First-principles data

r²SCAN on HSE06 geometries predicts that the Al-Sn pair (Al_Si–Sn_Si) in α-quartz silica (charge +1, spin 1, about C1 symmetry, nucleus: O with 1 Si at 1.61 Å and 1 Al at 1.67 Å, 2.83 Å from the atom with the most spin) (remark: HSE06, which gave the structure, may spread the hole too far) has a ¹⁷O quadrupole coupling constant of -2.52 MHz and a spin-up minus spin-down electron count in the atom's Voronoi cell of 0.144 electrons. r²SCAN on HSE06 geometries predicts that Bi on Al's site in alpha-Al2O3 (space group R-3c) (charge -1, spin 1/2, about C3 symmetry, nucleus: O with 4 Al at 1.88 to 2.00 Å, 2.95 Å from the atom with the most spin, mean of 3 alike) has a ¹⁷O quadrupole coupling constant of 2.24 MHz and a spin-up minus spin-down electron count in the atom's Voronoi cell of 0.060 electrons. r²SCAN on HSE06 geometries predicts that Zr on Hf's site next to a vacancy of O in monoclinic HfO2 (space group P21/c) (charge +1, spin 1/2, on the O site with 3 Hf at a mean 2.08 Å, about C1 symmetry, nucleus: O with 3 Hf at 2.06 to 2.10 Å, 3.62 Å from the atom with the most spin) has a ¹⁷O quadrupole coupling constant of 0.79 MHz and a spin-up minus spin-down electron count in the atom's Voronoi cell of 0.042 electrons. r²SCAN on HSE06 geometries predicts that the Si-vacancy pair (Si_Hf–V_O) in tetragonal HfSiO4 (hafnium silicate) (space group I4_1/amd, no. 141) (charge -1, spin 1/2, about C1 symmetry, nucleus: O with 2 Si at 1.67 to 1.76 Å and 1 Hf at 2.23 Å, 1.76 Å from the atom with the most spin) has a ¹⁷O quadrupole coupling constant of 4.19 MHz and a spin-up minus spin-down electron count in the atom's Voronoi cell of 0.024 electrons. r²SCAN on HSE06 geometries gives Co on Si's site in Si2N2O (space group Cmc21) (charge +1, spin 3, about C1 symmetry, nucleus: O with 1 Si at 1.63 Å and 1 Co at 1.74 Å, 1.74 Å from the atom with the most spin) a ¹⁷O quadrupole coupling constant of 2.35 MHz and a spin-up minus spin-down electron count in the atom's Voronoi cell of 0.397 electrons. r²SCAN on HSE06 geometries gives Rh on Mg's site in MgO (space group Fm-3m) (charge +2, spin 1/2, about D4h symmetry, nucleus: O with 1 Rh at 2.04 Å and 5 Mg at 2.13 to 2.22 Å, 2.04 Å from the atom with the most spin, mean of 2 alike) a ¹⁷O quadrupole coupling constant of -5.91 MHz and a spin-up minus spin-down electron count in the atom's Voronoi cell of -0.012 electrons. r²SCAN on HSE06 geometries predicts that the Zr-vacancy pair (Zr_La–V_O) in hexagonal lanthanum oxide (charge -2, spin 3/2, on the O site with 4 La at a mean 2.39 Å, about C3v symmetry, nucleus: O with 4 La at 2.35 to 2.43 Å, 2.39 Å from the atom with the most spin, mean of 6 alike) has a ¹⁷O quadrupole coupling constant of 0.58 MHz and a spin-up minus spin-down electron count in the atom's Voronoi cell of 0.044 electrons. r²SCAN on HSE06 geometries predicts that the W-vacancy pair (W_Hf–V_O) in HfZrO4 (HZO) (space group Pc, no. 7) (polar orthorhombic phase, Hf and Zr in alternate (001) planes, charge +1, spin 1/2, on the O site with 2 Hf and 2 Zr at a mean 2.19 Å, about C1 symmetry, nucleus: O with 1 W at 2.14 Å, 2 Zr at 2.16 to 2.23 Å, 1 Hf at 2.17 Å and 1 O at 2.45 Å, 2.14 Å from the atom with the most spin) has a ¹⁷O quadrupole coupling constant of -3.21 MHz and a spin-up minus spin-down electron count in the atom's Voronoi cell of 0.036 electrons. r²SCAN on HSE06 geometries predicts that Ir on Ti's site in rutile TiO2 (space group P42/mnm) (charge +1, spin 1, about D2h symmetry, nucleus: O with 1 Ir at 1.97 Å and 2 Ti at 1.97 to 1.99 Å, 1.97 Å from the atom with the most spin, mean of 4 alike) has a ¹⁷O quadrupole coupling constant of -4.72 MHz and a spin-up minus spin-down electron count in the atom's Voronoi cell of 0.094 electrons. r²SCAN on HSE06 geometries gives Cr on Sn's site in rutile SnO2 (space group P42/mnm) (charge +2, spin 1, about C2v symmetry, nucleus: O with 1 Cr at 1.67 Å and 2 Sn at 2.24 Å, 1.67 Å from the atom with the most spin) a ¹⁷O quadrupole coupling constant of -2.21 MHz and a spin-up minus spin-down electron count in the atom's Voronoi cell of -0.080 electrons. r²SCAN on HSE06 geometries gives Ge-site Fe (Fe_Ge) in tetragonal germanium dioxide (charge +1, spin 3/2, about D2h symmetry, nucleus: O with 1 Fe at 1.84 Å and 2 Ge at 1.90 to 1.97 Å, 1.84 Å from the atom with the most spin, mean of 4 alike) a ¹⁷O quadrupole coupling constant of 7.13 MHz and a spin-up minus spin-down electron count in the atom's Voronoi cell of 0.086 electrons. r²SCAN on HSE06 geometries predicts that the C-Sr pair (C_O–Sr_Zr) in m-zirconia (charge +1, spin 1/2, on the O site with 3 Zr at a mean 2.09 Å, about C1 symmetry, nucleus: O with 1 C at 1.35 Å, 2 Zr at 2.12 to 2.66 Å and 1 Sr at 2.34 Å, 1.35 Å from the atom with the most spin) (remark: this charge is never the stable one) has a ¹⁷O quadrupole coupling constant of -7.53 MHz and a spin-up minus spin-down electron count in the atom's Voronoi cell of 0.101 electrons. DD-PBE0 on HSE06 geometries gives the N-Y pair (N_O–Y_Zr) in zircon (ZrSiO4) (charge 0, spin 1, about Cs symmetry, nucleus: O with 1 Si at 1.60 Å and 2 Zr at 2.14 to 2.28 Å, 2.7 Å from the atom with the most spin, mean of 2 alike) (remark: the sign means little, as η is near 1) a ¹⁷O quadrupole coupling constant of -2.46 MHz. DD-PBE0 on HSE06 geometries predicts that Zn-site Ir (Ir_Zn) in wurtzite zinc oxide (charge 0, spin 3/2, about C3v symmetry, nucleus: O with 4 Zn at 1.96 to 1.98 Å, 5.02 Å from the atom with the most spin, mean of 6 alike) (remark: the sign means little, as η is near 1) has a ¹⁷O quadrupole coupling constant of 0.17 MHz. PBEsol on HSE06 geometries gives Al on Y's site in cubic Y2O3 (space group Ia-3) (charge +2, spin 1, on the Y site with 6 O at a mean 2.28 Å, about C2 symmetry, nucleus: O with 4 Y at 2.22 to 2.38 Å, 2.74 Å from the atom with the most spin, mean of 2 alike) (remark: the sign means little, as η is near 1) a ¹⁷O quadrupole coupling constant of -1.88 MHz. r²SCAN on HSE06 geometries predicts that the Al-Li pair (Al_Ga–Li_Ga) in monoclinic gallium oxide (charge 0, spin 1, on the Ga site with 4 O at a mean 1.84 Å and the Ga site with 6 O at a mean 2.00 Å, about C1 symmetry, nucleus: O with 2 Ga at 1.89 to 2.01 Å and 1 Li at 1.96 Å, with the most spin) has a ¹⁷O quadrupole coupling constant of -10.5 MHz and a spin-up minus spin-down electron count in the atom's Voronoi cell of 0.738 electrons.